{"formula": "CdCsTe3Y", "sg": "Cmcm, no. 63", "xc": "r2SCAN+rVV10 shifted to the HSE06 gap", "long-wavelength limit of the optical refractive index n∞": 2.52, "optical permittivity ε_opt": 6.36, "refractive index at 589 nm": 2.79, "birefringence in the long-wavelength limit": 0.162, "birefringence at a wavelength of 589 nm": 0.241, "photon energy at which the direct absorption coefficient reaches 1 μm⁻¹ [eV]": 2.39}
{"formula": "CdCu2S3SeSi", "sg": "Cm, no. 8", "xc": "r2SCAN shifted to the HSE06 gap", "long-wavelength limit of the optical refractive index n∞": 2.55, "optical permittivity ε_opt": 6.52, "refractive index at 589 nm": 2.80, "birefringence in the long-wavelength limit": 0.051, "birefringence at a wavelength of 589 nm": 0.079, "photon energy at which the direct absorption coefficient reaches 1 μm⁻¹ [eV]": 2.17}